Calculated properties

When the reaction Ta(NMe2)5 → Ta(NMe2)4* + NMe2* (dissociative adsorption) on bare W(110) (1.13 nm² cell) is calculated with r2SCAN+rVV10 (remark: other bonds change too), the zero-point contribution to the forward activation energy, from the start of the path is -0.01 eV, the ZPE correction to the transition state energy, referenced to the separated reactants is -0.04 eV and the zero-point vibrational contribution to the energy of reaction, with the separated reactants as the zero of energy and the product as the final state is -0.04 eV.